DFT results

amorphous In-Ga-Zn oxide (In:Ga:Zn = 2:1:2), O atom (bonded to 3 In; 3.03 Å from the defect) at an O vacancy holding one H (charge +1; as H on metal; the missing O was bonded to 2 Ga and 1 Zn; nearest metals Ga at 1.7 Å, Zn at 2.1 Å, Ga at 2.8 Å, Zn at 2.9 Å and In at 3.4 Å) / LAK on r²SCAN geometries (remark: such values missed their lab check; a learned potential made the glass; includes a lasting rearrangement of the glass) / electric quadrupole coupling constant C_Q of the O-17 nucleus 3.96 MHz
gallium zinc oxide (amorphous, 1 Ga per 2 Zn), O atom (bonded to 1 Ga and 3 Zn; 3.74 Å from the defect) at interstitial H (charge -1; as a hydroxyl; nearest metals Zn at 2.2 Å, Zn at 2.4 Å, Zn at 2.5 Å, Zn at 2.6 Å and Zn at 2.7 Å) / r2SCAN (remark: such values missed their lab check; a learned potential made the glass; metals trap two of the electrons, and in HSE06 such forms are almost never as stable as charge +1; includes a lasting rearrangement of the glass) / electric quadrupole coupling constant C_Q of the O-17 nucleus 2.69 MHz / quadrupolar asymmetry 0.29
indium zinc oxide (amorphous, 5 In per 1 Zn), O atom (bonded to 4 In at 2.15 to 2.48 Å), defect-free, quenched sample 5 / HSE06 on r²SCAN geometries (remark: such values missed their lab check; a learned potential made the glass; the sign means little, as η is near 1) / electric quadrupole coupling constant C_Q of the O-17 nucleus 1.83 MHz
indium gallium oxide (amorphous, 2 In per 1 Ga), O atom (bonded to 3 In and 1 Ga; 3.25 Å from the defect) at an O vacancy (charge 0; the missing O was bonded to 2 In and 1 Ga; nearest metals Ga at 1.5 Å, In at 1.9 Å, In at 2.4 Å, In at 3.2 Å and Ga at 3.3 Å) / LAK on r²SCAN geometries (remark: such values missed their lab check; a learned potential made the glass; the sign means little, as η is near 1) / electric quadrupole coupling constant C_Q of the O-17 nucleus 2.70 MHz
amorphous InGaZnO4 of low density (4.75 g/cm³), O atom (bonded to 1 In, 1 Ga and 1 Zn; 3.40 Å from the defect) at two interstitial H from a split H2 (charge 0; as one H on metal and a hydroxyl; the metals nearest to either H are In at 1.7 Å, Zn at 2.4 Å, Zn at 2.4 Å, In at 2.8 Å and Zn at 3.4 Å) / r2SCAN (remark: such values missed their lab check; a learned potential made the glass; the structure isn't a minimum in HSE06) / electric quadrupole coupling constant C_Q of the O-17 nucleus 4.32 MHz / quadrupolar asymmetry 0.75
amorphous In-Ga-Zn-O (In:Ga:Zn = 3:2:1), O atom (neighbours Zn at 2.09 Å (which has 4 O), In at 2.10 Å (7 O), In at 2.13 Å (5 O), In at 2.14 Å (6 O); 3.76 Å from the defect) at interstitial H (charge -1; as H on metal; nearest metals Zn at 1.7 Å, Zn at 1.8 Å, Ga at 3.1 Å, Zn at 3.1 Å and Ga at 3.2 Å) / LAK on r²SCAN geometries (remark: such values missed their lab check; a learned potential made the glass; usually not the lowest form at this charge) / electric quadrupole coupling constant C_Q of the O-17 nucleus 2.51 MHz / quadrupolar asymmetry 0.83
amorphous In-Ga-Zn-O (In:Ga:Zn = 2:3:1), O atom (bonded to 3 Ga; 3.38 Å from the defect) at interstitial H (charge -1; as a hydroxyl; nearest metals Ga at 2.4 Å, Ga at 2.5 Å, In at 2.6 Å, Ga at 2.7 Å and In at 2.9 Å) / LAK on r²SCAN geometries (remark: such values missed their lab check; a learned potential made the glass; it may ionize in a larger cell; metals trap two of the electrons, and in HSE06 such forms are almost never as stable as charge +1) / electric quadrupole coupling constant C_Q of the O-17 nucleus 5.41 MHz
amorphous In-Ga-Zn-O (In:Ga:Zn = 1:4:1), O atom (bonded to 1 In, 1 Ga and 1 Zn; 3.52 Å from the defect) at interstitial H (charge +1; as a hydroxyl; nearest metals Ga at 2.4 Å, In at 2.7 Å, Ga at 3.0 Å, Zn at 3.1 Å and Ga at 3.4 Å) / r2SCAN (remark: such values missed their lab check; a learned potential made the glass) / electric quadrupole coupling constant C_Q of the O-17 nucleus 5.22 MHz / quadrupolar asymmetry 0.09
amorphous In-Zn oxide (In:Zn = 1:2), O atom (bonded to 1 In and 3 Zn; 3.75 Å from the defect) at interstitial H (charge -1; as a hydroxyl; nearest metals Zn at 2.5 Å, In at 2.8 Å, Zn at 2.9 Å, Zn at 3.1 Å and In at 3.1 Å) / r2SCAN (remark: such values missed their lab check; a learned potential made the glass; it may ionize in a larger cell; metals trap two of the electrons, and in HSE06 such forms are almost never as stable as charge +1) / electric quadrupole coupling constant C_Q of the O-17 nucleus 1.92 MHz / quadrupolar asymmetry 0.88
amorphous In-Ga oxide (In:Ga = 1:2), O atom (bonded to 1 In and 2 Ga; 3.47 Å from the defect) at an O vacancy (charge +2; the missing O was bonded to 2 In and 1 Ga; nearest metals In at 2.1 Å, Ga at 2.2 Å, In at 2.5 Å, In at 2.9 Å and In at 3.1 Å) / HSE06 on r²SCAN geometries (remark: such values missed their lab check; a learned potential made the glass; includes a lasting rearrangement of the glass) / electric quadrupole coupling constant C_Q of the O-17 nucleus 6.62 MHz
gallium zinc oxide (amorphous, 5 Ga per 1 Zn), O atom (bonded to 3 Ga at 1.88 to 1.92 Å), defect-free, quenched sample 6 / r2SCAN (remark: such values missed their lab check; a learned potential made the glass) / electric quadrupole coupling constant C_Q of the O-17 nucleus 6.51 MHz / quadrupolar asymmetry 0.22
amorphous In-Ga-Zn-O (In:Ga:Zn = 2:1:1), O atom (bonded to 3 In and 1 Ga; 3.14 Å from the defect) at interstitial H (charge -1; as H on metal; nearest metals In at 1.8 Å, In at 2.7 Å, Zn at 2.8 Å, Zn at 2.9 Å and Zn at 3.5 Å) / r2SCAN (remark: such values missed their lab check; a learned potential made the glass; usually not the lowest form at this charge) / electric quadrupole coupling constant C_Q of the O-17 nucleus -1.49 MHz / quadrupolar asymmetry 0.40
amorphous In-Ga-Zn-O (In:Ga:Zn = 5:1:3), O atom (bonded to 3 In and 1 Ga at 1.88 to 2.49 Å), defect-free, quenched sample 5 / r2SCAN (remark: such values missed their lab check; a learned potential made the glass) / electric quadrupole coupling constant C_Q of the O-17 nucleus 2.54 MHz / quadrupolar asymmetry 0.85
amorphous In-Zn oxide (In:Zn = 1:1), O atom (bonded to 2 In and 2 Zn; 3.34 Å from the defect) at interstitial H (charge -1; as H on metal; nearest metals In at 1.8 Å, In at 1.9 Å, Zn at 2.9 Å, Zn at 3.0 Å and Zn at 3.2 Å) / HSE06 on r²SCAN geometries (remark: such values missed their lab check; a learned potential made the glass; usually not the lowest form at this charge) / electric quadrupole coupling constant C_Q of the O-17 nucleus 3.71 MHz
amorphous In-Ga-Zn-O (In:Ga:Zn = 10:1:1), O atom (bonded to 4 In; 3.76 Å from the defect) at an O vacancy (charge +2; the missing O was bonded to 2 In and 1 Zn; nearest metals Zn at 2.2 Å, In at 2.3 Å, In at 2.9 Å, Ga at 3.0 Å and In at 3.6 Å) / LAK on r²SCAN geometries (remark: such values missed their lab check; a learned potential made the glass) / electric quadrupole coupling constant C_Q of the O-17 nucleus 1.97 MHz
amorphous In-Zn oxide (In:Zn = 1:3), O atom (bonded to 1 In and 3 Zn; 2.99 Å from the defect) at an O vacancy (charge +2; the missing O was bonded to 2 In and 1 Zn; nearest metals In at 2.4 Å, In at 2.4 Å, Zn at 2.7 Å, Zn at 3.0 Å and Zn at 3.4 Å) / LAK on r²SCAN geometries (remark: such values missed their lab check; a learned potential made the glass) / electric quadrupole coupling constant C_Q of the O-17 nucleus 2.32 MHz
amorphous In-Ga-Zn-O (In:Ga:Zn = 1:2:1), O atom (bonded to 2 In and 1 Ga; 3.62 Å from the defect) at interstitial H (charge -1; as a hydroxyl; nearest metals Ga at 2.4 Å, Ga at 2.5 Å, In at 3.1 Å, Ga at 3.3 Å and Ga at 3.3 Å) / HSE06 on r²SCAN geometries (remark: such values missed their lab check; a learned potential made the glass; metals trap two of the electrons, and in HSE06 such forms are almost never as stable as charge +1; includes a lasting rearrangement of the glass) / electric quadrupole coupling constant C_Q of the O-17 nucleus 4.73 MHz
amorphous In-Ga-Zn-O (In:Ga:Zn = 1:1:4), O atom (bonded to 2 In and 2 Zn at 1.92 to 2.27 Å), defect-free, quenched sample 5 / r2SCAN (remark: such values missed their lab check; a learned potential made the glass; the sign means little, as η is near 1) / electric quadrupole coupling constant C_Q of the O-17 nucleus 2.89 MHz / quadrupolar asymmetry 0.94
gallium zinc oxide (amorphous, 2 Ga per 1 Zn), O atom (bonded to 2 Ga and 1 Zn; 1.66 Å from the defect) at interstitial H (charge -1; as a hydroxyl; nearest metals Ga at 2.4 Å, Ga at 2.4 Å, Ga at 2.7 Å, Zn at 2.8 Å and Ga at 3.1 Å) / LAK on r²SCAN geometries (remark: such values missed their lab check; a learned potential made the glass; metals trap two of the electrons; includes a lasting rearrangement of the glass; the sign means little, as η is near 1) / electric quadrupole coupling constant C_Q of the O-17 nucleus 3.61 MHz
amorphous In-Ga-Zn oxide (In:Ga:Zn = 4:1:1), O atom (bonded to 4 In; 3.91 Å from the defect) at interstitial H (charge -1; as a hydroxyl; nearest metals In at 2.5 Å, In at 2.5 Å, Zn at 2.5 Å, In at 2.8 Å and In at 3.0 Å) / r2SCAN (remark: such values missed their lab check; a learned potential made the glass; metals trap two of the electrons, and in HSE06 such forms are almost never as stable as charge +1; includes a lasting rearrangement of the glass) / electric quadrupole coupling constant C_Q of the O-17 nucleus 2.07 MHz / quadrupolar asymmetry 0.44
amorphous In-Ga-Zn-O (In:Ga:Zn = 4:2:3), O atom (bonded to 3 In and 1 Zn; 3.97 Å from the defect) at interstitial H (charge -1; as a hydroxyl; nearest metals Zn at 2.4 Å, In at 2.7 Å, In at 2.8 Å, In at 2.8 Å and Ga at 3.4 Å) / LAK on r²SCAN geometries (remark: such values missed their lab check; a learned potential made the glass; it may ionize in a larger cell; metals trap two of the electrons, and in HSE06 such forms are almost never as stable as charge +1; includes a lasting rearrangement of the glass; the sign means little, as η is near 1) / electric quadrupole coupling constant C_Q of the O-17 nucleus -1.49 MHz
amorphous In-Ga-Zn-O (In:Ga:Zn = 2:1:3), O atom (bonded to 1 In and 3 Zn at 1.92 to 2.37 Å), defect-free, quenched sample 7 / r2SCAN (remark: such values missed their lab check; a learned potential made the glass) / electric quadrupole coupling constant C_Q of the O-17 nucleus 3.74 MHz / quadrupolar asymmetry 0.37
gallium zinc oxide (amorphous, 1 Ga per 1 Zn), O atom (bonded to 2 Ga and 2 Zn; 2.86 Å from the defect) at an O vacancy holding two H (charge +2; as one H on metal and a hydroxyl; the missing O was bonded to 1 Ga and 2 Zn; nearest metals Ga at 1.7 Å, Zn at 2.1 Å, Zn at 2.1 Å, Zn at 2.9 Å and Zn at 3.8 Å) / LAK on r²SCAN geometries (remark: such values missed their lab check; a learned potential made the glass) / electric quadrupole coupling constant C_Q of the O-17 nucleus 3.11 MHz
amorphous In-Ga-Zn-O (In:Ga:Zn = 1:3:2), O atom (neighbours Ga at 1.85 Å (which has 4 O), Ga at 1.90 Å (4 O), Zn at 2.19 Å (5 O), Ga at 2.26 Å (5 O); 3.11 Å from the defect) at an O vacancy with one H 3.9 Å away (charge -1; as H on metal; the missing O was bonded to 1 Ga and 3 Zn; the metals nearest to the vacant site are Ga at 1.6 Å, Zn at 1.6 Å, Ga at 2.0 Å, Ga at 3.2 Å and Ga at 3.3 Å) / HSE06 on r²SCAN geometries (remark: such values missed their lab check; a learned potential made the glass; it may ionize in a larger cell; metals trap two of the electrons, and in HSE06 such forms are almost never as stable as charge +1) / electric quadrupole coupling constant C_Q of the O-17 nucleus 4.48 MHz / quadrupolar asymmetry 0.74